{"formula": "monoclinic TbMg₄O(BO₃)₃", "sg": "Cm, monoclinic", "xc": "r²SCAN", "remark": "without LO-TO splitting", "maximum zone-center phonon frequency (no LO-TO splitting) [cm⁻¹]": 1429}
{"formula": "monoclinic Lu₂MoO₆", "sg": "C2/c, monoclinic", "xc": "HSE", "remark": "without LO-TO splitting", "maximum zone-center phonon frequency (no LO-TO splitting) [cm⁻¹]": 908}
{"formula": "La2ZnTiO6", "sg": "P21/c", "xc": "r²SCAN", "remark": "without LO-TO splitting", "maximum zone-center phonon frequency (no LO-TO splitting) [cm⁻¹]": 700}